DFT results

η2-AlCu (C2/m) | mBEEF (remark: doubtful) | electronic DOS in a window of about ±0.4 eV centered on the Fermi energy: 0.187 states/eV per atom
ordered Hf0.5Zr0.5O2 (Pc), (010) facet, 15.1 Å film | PBE0@PBE | computed lowest direct bandgap: 6.114 eV
Hf5TiN6 (P-6m2), neutral titanium vacancy defect, 48-atom cell, from the pure elements | DFT-HSE06 (remark: doubtful: it includes the strain energy of another functional's geometry) | ΔEf: 4.30 eV
Ta2MnAu9 (P4/mmm) | DFT-r2SCAN | lattice parameter a: 4.137 Å | c lattice constant: 12.34 Å | theoretical density: 17.22 g cm⁻³ | average nearest-neighbor distance ⟨dNN⟩: 2.899 Å | average distance from Ta to its 12 nearest neighbors: 2.917 Å
NbW3S2Se6 (Imm2) | r2SCAN+D3(BJ) | lattice parameter a: 3.307 Å | b: 25.54 Å | c lattice constant: 5.730 Å
TiAu2 (I4/mmm), Ta substituting for Ti, 1 in 9 | MACE-MPA-0 (machine-learned potential) | ΔE_sub: 1.35 eV
YbPtGe (Pnma), (001) surface, 11.2 Å film | TM (remark: doubtful: it includes the strain energy of another functional's geometry) | surface energy: 1.58 J m⁻²
RhPt (P4/nmm), (110) surface, 7.7 Å film | DFT-r2SCAN | work function Φ: 5.37 eV
ordered In0.75Al0.25P0.75As0.25 (Cm), neutral arsenic vacancy defect (site 2 of 2), 32-atom cell, from the pure elements | DFT-HSE06 (remark: doubtful: it includes the strain energy of another functional's geometry) | ΔEf: 3.49 eV
MgIn2As2 (P63/mmc), (11-20) surface, 8.1 Å film | DFT-PBEsol | surface energy: 0.64 J m⁻²
Al2Zr2TeSe (P4mm) | SCAN+rVV10 | electronic DOS in a window of about ±0.4 eV centered on the Fermi energy: 0.641 states/eV per atom
Li2Ta3N5 (C2/m) | DFT-HSE06 | electronic DOS in a window of about ±0.4 eV centered on the Fermi energy: 0.136 states/eV per atom
Mg3Sc4Rh (P4/mmm), (110) surface, 9.2 Å film | r2SCAN+D3(BJ)-ATM (remark: doubtful) | spin polarization near the Fermi level: 23.42 %
Se2F (P1), Cl substituting for Se (site 4 of 4), 12.5% Cl | DFT (LDA) (remark: doubtful) | M_tot per cell: 0.237 μ_B | maximum site-projected spin moment: 0.060 μ_B
U3Fe2Si7 (P2/m) | DFT-PBEsol | electronic DOS in a window of about ±0.4 eV centered on the Fermi energy: 1.505 states/eV per atom | spin polarization near the Fermi level: 40.38 % | maximum site-projected spin moment: 1.472 μ_B
Sr2Nb2O7 (C2/m), (110) facet, 16.9 Å film | HSE03 | computed band gap: 5.29 eV [observed: bulk Sr2Nb2O7 (layered perovskite, Cmc21): band gap 4.0 eV]
MAX-phase Ti2AlN | N12 | electronic DOS in a window of about ±0.4 eV centered on the Fermi energy: 0.471 states/eV per atom
ErPd2Sn, slab cut parallel to the (110) plane, about 9 Å thick | DFT-PBEsol (remark: doubtful) | electronic DOS in a window of about ±0.2 eV centered on the Fermi energy: 2.119 states/eV per atom | spin polarization near the Fermi level: -76.98 %
ordered Cd0.2Zn0.8Se0.8Te0.2 (Imm2), (010) facet, 4.1 Å film | DFT-r2SCAN | computed lowest direct bandgap: 1.943 eV
Ta2Co3Au2 (R-3m) | DFT-HSE06 (remark: doubtful: it includes the strain energy of another functional's geometry) | E_form: 0.17 eV per atom
KAgSiF6 (P312), magnesium dopant on a silver site, 1 in 6 | DFT-HSE06 | computed maximum gap around the Fermi energy: 2.793 eV | computed energy gap between occupied and unoccupied states: 1.506 eV | M_tot per cell: 1 μ_B
ZrIr2Cu (P4/mmm), neutral zirconium vacancy defect, 32-atom cell | DFT-r2SCAN | electronic DOS in a window of about ±0.4 eV centered on the Fermi energy: 0.797 states/eV per atom
Hf2TiSnS8 (C2/m) | rVV10 | E_form: -1.30 eV per atom
β1-Cu3Al (Fm-3m), V substituting for Al, 1 in 8 | DFT-PBEsol (remark: doubtful) | M_tot per cell: 2.842 μ_B